First-principles data

## W(110) with 3.5×10¹⁴ O/cm² on its terrace, etch step *WO + *O → WO2(g) (the W is an adatom, and takes O from the terrace), periodic surface cell, 1.13 nm² in area
rev-vdW-DF2//r2SCAN+rVV10 results
remark: not checked against measurements
reaction energy (to the separated products): 5.92 eV
reaction energy (to the adsorbed products, before desorption): 0.24 eV
desorption energy of the gaseous product: 5.67 eV
reaction energy (to the adsorbed product in its lowest form found): -0.51 eV
desorption energy of the gaseous product (from its lowest adsorbed form found): 6.43 eV

## 2D SnS (monolayer, SnS prototype), biaxially strained by -2%, initialized in a polar state and then relaxed
HSE06 on r2SCAN+rVV10 geometries results
remark: not checked against measurements
valence band maximum relative to the vacuum above (at 0.75 of the way from Γ to X): -4.959 eV
conduction band minimum relative to the vacuum above (at 0.81 of the way from Γ to Y): -2.916 eV

## wurtzite Al$_{0.67}$Sc$_{0.33}$N:Be (6.25% of cation sites) with compensating N vacancies (2.08% of N sites), stress-free, Al$_{29}$Sc$_{16}$Be$_3$N$_{47}$ SQS supercell, one configuration
r2SCAN+rVV10 results
effective coordination number of Al: 3.9
mean bond length of Al: 1.901 Å
effective coordination number of Sc: 3.9
mean bond length of Sc: 2.073 Å
effective coordination number of Be: 3.0
mean bond length of Be: 1.728 Å

## Ru(chd) adsorbed on Ru(10-15), chd: 1,3-cyclohexadiene
rev-vdW-DF2 results
net Bader charge on the adsorbate: -0.18 e
work function change on adsorption (one adsorbate per 1.35 nm²): -0.72 eV
highest harmonic wavenumber of the adsorbate: 3066 cm-1

## tetragonal (P42/nmc) HfO2, clamped to the polar phase's (011) plane at -1% biaxial strain, in its own lowest orientation
HSE06 on r2SCAN+rVV10 geometries results
remark: not checked against measurements; the tetragonal cell is distorted, and is tetragonal only on average
computed band gap: 5.8 eV

## C14 Laves phase CsNa$_2$ (P6$_3$/mmc), r2SCAN-optimized geometry
DFT-HSE06 results
ballistic conductance per area (across the (0001) plane): 0.175 ×10¹⁵ S/m²
ballistic conductance per area (across the (10-10) plane): 0.202 ×10¹⁵ S/m²
ballistic conductance per area (across the (11-20) plane): 0.203 ×10¹⁵ S/m²
ballistic conductance per area (across the (10-11) plane): 0.217 ×10¹⁵ S/m²

## ferroelectric LiTaO$_3$, hafnium substitutional on tantalum, best-case growth conditions for incorporation, μ_Hf = -9.21 eV and μ_Ta = -8.51 eV with the elemental standard states as zero
r2SCAN with HSE06 band edges results
remark: not checked against measurements
formation energy with Fermi level at valence band top (charge +3): -0.68 eV
formation energy with Fermi level at valence band top (charge +2): 0.31 eV
formation energy with Fermi level at valence band top (charge +1): 1.42 eV
formation energy with Fermi level at valence band top (charge -1): 3.06 eV
formation energy with Fermi level in mid gap: 0.35 eV

## the reaction CNH2* → CNH* + H* on Si-terminated TaSi2(10-12)
rev-vdW-DF2 results
remark: not checked against measurements; the surface itself rearranges
reaction energy (each species adsorbed separately): -0.23 eV